Calculated properties

Crystal  Case  Theory  Remark  Work function of the uncoated surface [eV]
pristine Al(111)  ordered monolayer of the thiol C2H6S (R-SH → RS* + ½ H2, R = ethyl), surface density 4.84 molecules per nm², 1 in each cell  BEEF-vdW on rev-vdW-DF2 geometries  not checked against measurements  4.32
bare WC(0001), ending in W  ordered monolayer of the amine C18H39N (R-NH2 → RNH2*, R = octadecyl), surface density 4.55 molecules per nm², 1 in each cell  optB88-vdW on rev-vdW-DF2 geometries  not checked against measurements; noisy by about 0.05 eV  5.07
bare Ta(110)  ordered monolayer of the alcohol C8H18O (R-OH → RO* + ½ H2, R = octyl), 4.35 molecules per nm², 1 per cell  optB88-vdW on rev-vdW-DF2 geometries  not checked against measurements; noisy by about 0.05 eV  4.99
pristine Pt(111)  ordered monolayer of the sulfonic acid C6H6O3S (R-SO3H → RSO3* + ½ H2, R = phenyl), surface density 4.28 molecules per nm², 2 in each cell  rev-vdW-DF2  not checked against measurements  5.99
bare θ-TaN(0001), Ta termination  ordered monolayer of the phosphonic acid C18H39O3P (R-PO(OH)2 → RPO3H* + ½ H2, R = octadecyl), surface density 3.84 molecules per nm², 2 in each cell  optB88-vdW on rev-vdW-DF2 geometries  not checked against measurements; noisy by about 0.05 eV  5.26
pristine Ir(111)  ordered monolayer of the phosphonic acid C6H6F9O3P (R-PO(OH)2 → RPO3H* + ½ H2, R = 1H,1H,2H,2H-perfluorohexyl), surface density 2.24 molecules per nm², 1 in each cell  optB88-vdW on rev-vdW-DF2 geometries  not checked against measurements; noisy by about 0.05 eV  5.78
unmodified NiAl (110) surface  ordered monolayer of the sulfonic acid C4H10O3S (R-SO3H → RSO3* + ½ H2, R = butyl), surface density 4.33 molecules per nm², 1 in each cell  optB88-vdW on rev-vdW-DF2 geometries  not checked against measurements; noisy by about 0.05 eV  4.91
bare RuO2(110)  ordered monolayer of the sulfonic acid C12H26O3S (R-SO3H → RSO3* + H*, R = dodecyl, H* on a surface anion), 3.4 molecules per nm², 2 per cell  BEEF-vdW on rev-vdW-DF2 geometries  not checked against measurements; r2SCAN+rVV10's magnetism here may be an artefact  5.79
pristine W(110)  ordered monolayer of the phosphonic acid C6H2F5O3P (R-PO(OH)2 → RPO3H* + ½ H2, R = pentafluorophenyl), surface density 2.83 molecules per nm², 1 in each cell  optB88-vdW on rev-vdW-DF2 geometries  not checked against measurements; noisy by about 0.05 eV  5.06
pristine Ni(111)  ordered monolayer of the phosphonic acid C12H27O3P (R-PO(OH)2 → RPO3H* + ½ H2, R = dodecyl), surface density 3.85 molecules per nm², 1 in each cell  optB88-vdW on rev-vdW-DF2 geometries  not checked against measurements; noisy by about 0.05 eV  5.39